Computed values

Q: What does HSE06 give for VTa4MoC6 (space group P-3m1)?
A: The calculated band gap is 0.00 eV.

Task: estimate the B1WC result for rhombohedral Ca2CdSeO6 (space group R3) (using the Ca2CdTeO6 cell parameters).
Answer: calculated band gap 2.58 eV

Task: estimate the HSE06 result for tetragonal ordered GaAs0.4Sb0.6 (space group I-4m2).
Answer: calculated band gap 0.80 eV

Q: What does r²SCAN+rVV10 give for RbIn4I5 (space group I4/m)?
A: The calculated band gap is 1.80 eV.

Task: estimate the r2SCAN result for Mg3Sc6HfTi2 (space group Cmmm).
Answer: calculated band gap 0.00 eV

Task: estimate the B3PW91 result for orthorhombic GaAl2As3 (space group Imm2) (pressurized to 4 GPa).
Answer: calculated band gap 2.43 eV

Task: estimate the HSE06 result for tetragonal ZrAuLi (space group I4mm) (using the ZrAuCu cell parameters).
Answer: calculated band gap 0.00 eV

Task: estimate the DD-RSH-CAM result for Ba2CaB2Se4S2 (space group P-1).
Answer: calculated band gap 3.23 eV